{"compound": "MoGeAs", "space_group": "#62", "method": "HSE06", "magnetic moment [μB/atom]": 0.00}
{"compound": "La3S4", "space_group": "I-43d", "method": "r2SCAN", "magnetic moment [μB/atom]": 0.00}
{"compound": "ordered MgHfTe2I0.5Br1.5", "space_group": "#156", "method": "r²SCAN+rVV10", "magnetic moment [μB/atom]": 0.00}
{"compound": "NaW2O4I4Cl", "space_group": "#9", "method": "r²SCAN+rVV10", "magnetic moment [μB/atom]": 0.00}
{"compound": "Ir3Zn2Al", "space_group": "#164", "method": "PBEsol", "magnetic moment [μB/atom]": 0.00}
{"compound": "Ge4O3Se5", "space_group": "P2", "method": "r2SCAN", "magnetic moment [μB/atom]": 0.00}
{"compound": "RbSn2P2", "space_group": "#166", "method": "r2SCAN", "magnetic moment [μB/atom]": 0.00}
{"compound": "Li2BeSnTe4", "space_group": "Pm", "method": "r²SCAN+rVV10", "magnetic moment [μB/atom]": 0.00}
{"compound": "Be2NiO3", "space_group": "#131", "method": "HSEsol", "magnetic moment [μB/atom]": 0.00}
{"compound": "niobium dioxide", "space_group": "#60", "method": "r²SCAN+rVV10", "magnetic moment [μB/atom]": 0.32}
{"compound": "Ni2Sc8N8H", "space_group": "#12", "method": "r2SCAN", "magnetic moment [μB/atom]": 0.00}
{"compound": "Cd2SeS", "space_group": "R3m", "method": "r2SCAN", "magnetic moment [μB/atom]": 0.00}